Simulation summary

ZrGa₁₈Lu₁₇O₅₃N in P3m1 | r2SCAN | volumetric mass density 8.05 g/cm3 | decomposition energy (negative if stable) 26 meV atom⁻¹ | cohesive energy per atom 6.08 eV per atom
SnTe3 in P21, (001) surface | r2SCAN | ionization potential 4.7 eV
AgBa₂₄N₈F₂₃ in Cm, (001) surface | r2SCAN | surface energy σ 0.3 J m⁻²
Ir₃Rh₂Os in Cmmm | r2SCAN | volumetric mass density 19.23 g/cm3 | decomposition energy (negative if stable) 7 meV atom⁻¹ | cohesive energy per atom 6.74 eV per atom | DOS at EF 0.80 per eV per atom
Bi₂Ba₄S₇ in R3̄m | r2SCAN+rVV10 | volumetric mass density 5.10 g/cm3 | decomposition energy (negative if stable) 99 meV atom⁻¹ | cohesive energy per atom 4.33 eV per atom
Sr5Ge3 in P4/ncc, (112) surface | r2SCAN (remark: on (112), C next to Sr, H to Ge and Sr) | energy barrier for dissociating gaseous CH₄ on the surface (r²SCAN) 0.72 eV | Ea(CH₄* dissociation, r2SCAN) 0.87 eV | transition-state energy ETS for dissociative adsorption of CH₄ (r²SCAN) 0.72 eV | EFS(CH₄ dissociation, adjacent fragments, r²SCAN) -0.25 eV
D022 niobium trialuminide | r2SCAN+rVV10 | modulus of elasticity in shear 116 GPa | Young's modulus E 273 GPa
Zn₁₂Mg₃GeF₃₂ in Cmmm | r2SCAN+rVV10 | volume 12 A^3/atom
Pt₅RuNi₆ in P4/mmm | r2SCAN (remark: the magnetic order is undecided) | largest local moment 0.95 μ_B | spontaneous magnetization 0.37 T | abs((N_↑ − N_↓)/(N_↑ + N_↓)) at EF 48 % | energy advantage of parallel spin alignment over the best alternative arrangement 3 meV per magnetic atom
praseodymium orthoaluminate in R3̄c | HSE06 (remark: 4f levels left out) | theoretical bandgap 5.4 eV
PrB₂C₂ in P4/mbm, (101) surface | r2SCAN | electron work function 2.4 eV
Pb13TcS14 in R-3 | r2SCAN+rVV10 | volumetric mass density 7.53 g/cm3 | decomposition energy (negative if stable) 81 meV atom⁻¹ | cohesive energy per atom 3.78 eV per atom | DOS at EF 0.21 per eV per atom
BiSbO₃ in Pna2₁ | r2SCAN | ΔEf -1.4 eV per atom
Ti₂Al₉RbO₁₈ in P3̄m1 | HSE06 | theoretical bandgap 6.0 eV
La4MgNi in F-43m | r2SCAN | volumetric mass density 5.82 g/cm3 | decomposition energy (negative if stable) 1 meV atom⁻¹ | cohesive energy per atom 3.85 eV per atom | DOS at EF 0.95 per eV per atom
BiPb₂Te₄ in C2/m | r2SCAN+rVV10 | volumetric mass density 7.73 g/cm3 | cohesive energy per atom 2.99 eV per atom | DOS at EF 0.366 per eV per atom
GaFeMn₄BaAs₂ in P4/mmm | r2SCAN | largest local moment 3.60 μ_B | spontaneous magnetization 0.00 T | abs((N_↑ − N_↓)/(N_↑ + N_↓)) at EF 0.00 % | energy advantage of parallel spin alignment over the best alternative arrangement -9 meV per magnetic atom
Rh₆Na₁₁KF₃₆ in P1 | r2SCAN | ΔEf -2.4 eV per atom
Re₃MoRu₄Sr₅Rb₃O₃₂ in P4̄ | r2SCAN | ΔEf -2.0 eV per atom
rhombohedral YOF in R-3m | r2SCAN | volumetric mass density 5.23 g/cm3 | decomposition energy (negative if stable) -27 meV atom⁻¹ | cohesive energy per atom 6.81 eV per atom [observed: density = 5.23 g/cm³ (rhombohedral, powder, X-ray density, X-ray diffraction)]
Th₃Te in Cmcm | r2SCAN | volumetric mass density 10.94 g/cm3 | decomposition energy (negative if stable) 132 meV atom⁻¹ | cohesive energy per atom 5.51 eV per atom | DOS at EF 0.90 per eV per atom
Sc3C2 in Fddd | PBEsol | largest local moment 0.09 μ_B | spontaneous magnetization 0.14 T | abs((N_↑ − N_↓)/(N_↑ + N_↓)) at EF 54 %
PtLi₂Si₃ in P6₃/mmc, (101̄0) surface | r2SCAN (remark: on (10−10), C next to Li, H to Li and Si) | energy barrier for dissociating gaseous CH₄ on the surface (r²SCAN) 1.67 eV | Ea(CH₄* dissociation, r2SCAN) 1.75 eV | transition-state energy ETS for dissociative adsorption of CH₄ (r²SCAN) 1.67 eV
Rb2SiO3 in Cmcm | HSE06 | total magnetic moment per atom 0.0 μ_B/atom